Simulation summary

PW6B95-D3(BJ)//ωB97X-D3(BJ) run on reactant-side complex (gas-phase insertion, SnCl₂ + SiCl₂ → Sn(SiCl₃)Cl), S = 0 (remark: not checked against measurements) finished: enthalpy at 298 K relative to the separated reactants = -76.8 kJ/mol
rev-vdW-DF2 run on amorphous InGaZnO₄ slab bearing 6.9 OH per square nanometer of surface, band of the bend of OH bonded to In and Zn (mixed with the Ga-O stretch of O bonded to Ga and Si; the lower in wavenumber of 2 such; one mode per cell) at the reacting site after the step O-H* + O-SiH2(NEt2)* → (O)2SiH2* + HNEt2 (earlier: SiH2(NEt2)2 binds at O-H and loses NEt2 as HNEt2), 1.2 nm² surface cell (remark: such values missed their lab check in r2SCAN+rVV10; one small patch, and a learned potential made the glass; the product may have lower forms; less sure, as it couples to atoms that were held) finished: harmonic wavenumber = 590 cm-1